According to SevenNet-0+D3(BJ) (machine-learned potential), NaTiPO₅ (No. 15) has a lowest zone-center optical phonon frequency (negative if imaginary) of -115.5 cm-1. According to PBEsol, Pb₄Zn₄Se₇Te (No. 156) has a volume of 29.4 Å³/atom. According to BEEF-vdW, CaNi₂Sb₂ (No. 139) (lattice fixed to that of SrNi₂Sb₂) has a DOS within ~0.2 eV of E_F of 0.523 states/eV per atom. At the PET-OMAD-S+D3(BJ) (machine-learned potential) level, Mg₂Zn₃Se₃Te₂ (No. 8) (remark: without LO-TO splitting) shows a highest-frequency Γ mode without LO–TO splitting of 315 cm-1. At the r²SCAN level, SrOsFeSe₆ (No. 162) (remark: not the ground state; doubtful: the cells may differ in a second way, such as a distortion that only some of them made, so their differences needn't come from the stated change) shows a maximum local spin moment of 2.510 μB. According to LDA, SnHf₂S₂Se₄ (No. 156) (remark: doubtful: the gap is so narrow that the bands may be inverted) has an average electron effective mass of 0.42 m₀. At the r²SCAN level, MoPdSe4 (P21/c) shows a bulk modulus K of 107 GPa. At the PET-OMAD-S+D3(BJ) (machine-learned potential) level, CaNaAuGeS4 (C2) shows a volume of 21.5 Å³/atom.